Simulation summary

* otherwise H-terminated Si(001)-2×1, band of the symmetric Si-H stretch of SiH3 bonded to Ge (one mode per cell) at the reacting site after the step SiH3CH3(g) → SiH3* + CH3* (at the two atoms of one dimer (bare Ge and bare Ge)), 2.4 nm² per periodic cell: r2SCAN+rVV10 (remark: the product may have lower forms) harmonic wavenumber 2199 cm-1, anharmonic wavenumber (Morse estimate) 2121 cm-1, harmonic wavenumber with D in place of H 1564 cm-1
* amorphous SiO2 with 2.1 OSiMe3 and 2.1 OH per nm², band of the Si-O stretch of OH bonded to Si (mixed with the bend of OH bonded to Si; motion of the slab's own bonds; one mode per cell), 1.5 nm² cell: rev-vdW-DF2 (remark: such values missed their lab check in r2SCAN+rVV10; one small patch, and a learned potential made the glass) harmonic wavenumber 896 cm-1
* beta-Si3N4 [P63/m], interstitial H next to interstitial O, charge +1, C1 symmetry, local vibrational mode: the 2nd highest of 2, a bend or wag of H across its bond to O: RPBE at r2SCAN's lattice harmonic wavenumber 1325 cm-1
* AlN(0001), with NH2 on three in four of the top Al atoms and NH3 on the rest, band of the rock of NH2 bonded to Al (the 3rd highest in wavenumber of 3 such; 2 modes per cell), 1.0 nm² cell: rev-vdW-DF2 (remark: the slab has an unscreened polarization field) harmonic wavenumber (intensity-weighted mean) 717 cm-1
* otherwise H-terminated Ge(001)-2×1, band of the antisymmetric Ge-H stretch of GeH3 bonded to Ge (2 modes per cell) at the reacting site before the step GeH3* → GeH* + H2(g) (at the two atoms of one dimer (Ge-GeH3 and Ge-H)), 2.6 nm² per periodic cell: rev-vdW-DF2 harmonic wavenumber (intensity-weighted mean) 2065 cm-1
* corundum (Al$_2$O$_3$), C–Cl defect pair (CAl–ClO), charge +2, C1 symmetry, local vibrational mode: the highest of 3, mainly a stretch of O-C: HSE06 at r2SCAN's lattice (remark: its lab check passed, but had no case like this) harmonic wavenumber 1505 cm-1
* gaseous HOCl⁻, doublet, in loosely held pieces, anion of: hypochlorous acid: ωB97X-D3(BJ) harmonic wavenumber (mode 1 of 4 in ascending order) 225 cm-1, harmonic wavenumber (mode 2 of 4 in ascending order) 583 cm-1, harmonic wavenumber (mode 3 of 4 in ascending order) 588 cm-1, harmonic wavenumber (mode 4 of 4 in ascending order) 3118 cm-1
* zircon-type ZrSiO$_4$, P–vacancy defect pair (PSi–VZr), charge -3, C2v symmetry, local vibrational mode: the highest of 2: PBEsol at r2SCAN's lattice (remark: its lab check passed, but had no case like this) harmonic wavenumber 1170 cm-1
* gaseous LuF3⁺, doublet, cation of: lutetium trifluoride: ωB97X-D3(BJ) harmonic wavenumber (mode 1 of 6 in ascending order) 100 cm-1, harmonic wavenumber (mode 2 of 6 in ascending order) 115 cm-1, harmonic wavenumber (mode 3 of 6 in ascending order) 329 cm-1, harmonic wavenumber (mode 4 of 6 in ascending order) 341 cm-1, harmonic wavenumber (mode 5 of 6 in ascending order) 545 cm-1, harmonic wavenumber (mode 6 of 6 in ascending order) 680 cm-1
* 4H-SiC, C–H defect pair (C$_{\mathrm{Si}}$–H$_{\mathrm{i}}$), 4H polytype, charge +1, Cs symmetry, local vibrational mode: the 3rd highest of 6: PBEsol at r2SCAN's lattice (remark: may lie within the host's longitudinal optical band) harmonic wavenumber (96-site cell, one k-point) 1005 cm-1
* baddeleyite (ZrO$_2$), Al–H defect pair (Al$_{\mathrm{Zr}}$–H$_{\mathrm{i}}$), charge -2, C1 symmetry, local vibrational mode: the 3rd highest of 3: RPBE at r2SCAN's lattice harmonic wavenumber (72-site cell, one k-point) 939 cm-1
* gaseous ScHCl2⁺, doublet, rearranged, cation of: dichlorohydridoscandium: ωB97X-D3(BJ) harmonic wavenumber (mode 1 of 6 in ascending order) 62 cm-1, harmonic wavenumber (mode 2 of 6 in ascending order) 188 cm-1, harmonic wavenumber (mode 3 of 6 in ascending order) 241 cm-1, harmonic wavenumber (mode 4 of 6 in ascending order) 442 cm-1, harmonic wavenumber (mode 5 of 6 in ascending order) 497 cm-1, harmonic wavenumber (mode 6 of 6 in ascending order) 2896 cm-1
* (110) face of zinc-blende ZnS covered with one H$_2$S per outermost zinc atom, with one in three molecules dissociated into SH and H, band of the S-H stretch of SH bonded to Zn (the lower in wavenumber of 2 such; one mode per cell), 1.2 nm² per periodic cell: rev-vdW-DF2 harmonic wavenumber 2462 cm-1
* ZnO, N–H defect pair (N$_{\mathrm{O}}$–H$_{\mathrm{i}}$), charge 0, Cs symmetry, local vibrational mode: the highest of 3, mainly a stretch of N-H: HSE06 at r2SCAN's lattice harmonic wavenumber 3363 cm-1
* monoclinic HfO2 [P21/c], vacancy of Hf next to interstitial H, charge -1, at a 3-fold site of O, C1 symmetry, local vibrational mode: the 3rd highest of 3, shared by the defect's O and H: r2SCAN meta-GGA (remark: its lab check passed, but had no case like this; the structure may be metastable in r2SCAN; the structure changed as it relaxed) harmonic wavenumber 889 cm-1, harmonic wavenumber (¹⁸O in place of ¹⁶O at the defect's O) 870 cm-1, harmonic wavenumber (¹⁸O in place of ¹⁶O at an O 1.47 Å from the defect's O) 874 cm-1
* wurtzite GaN [P63mc], interstitial H next to interstitial N, charge +1, C1 symmetry, local vibrational mode: the highest of 7, mainly a stretch of N-H: HSE06 at r2SCAN's lattice harmonic wavenumber 3237 cm-1
* InP, H interstitial (H$_{\mathrm{i}}$), charge +1, C3v symmetry, local vibrational mode: the 2nd highest of 4 found about its light atoms, a bend or wag of H across its bond to P, 2-fold degenerate: HSE06 at r2SCAN's lattice (remark: further local modes may be missing) harmonic wavenumber (64-site cell, one k-point) 421 cm-1
* hexagonal La$_2$O$_3$ [P$\bar{3}$m1], N–H defect pair (N$_{\mathrm{O}}$–H$_{\mathrm{i}}$), charge 0, at a 6-fold site of O, C3v symmetry, local vibrational mode: the highest of 2, mainly a stretch of N-H: r2SCAN meta-GGA harmonic wavenumber 3393 cm-1, harmonic wavenumber (D in place of the defect's H) 2480 cm-1, harmonic wavenumber (¹⁵N in place of ¹⁴N at the defect's N) 3386 cm-1
* zinc-blende GaAs [F-43m], interstitial H next to interstitial H, charge 0, Cs but nearly D2d symmetry, local vibrational mode: the 3rd highest of 4, mainly a rattling of the whole H2 molecule: HSE06 at r2SCAN's lattice harmonic wavenumber (64-site cell, one k-point) 739 cm-1
* gaseous Ir(O)H⁺, quartet, cation of: hydridooxoiridium: ωB97X-D3(BJ) harmonic wavenumber (mode 1 of 3 in ascending order) 712 cm-1, harmonic wavenumber (mode 2 of 3 in ascending order) 972 cm-1, harmonic wavenumber (mode 3 of 3 in ascending order) 2395 cm-1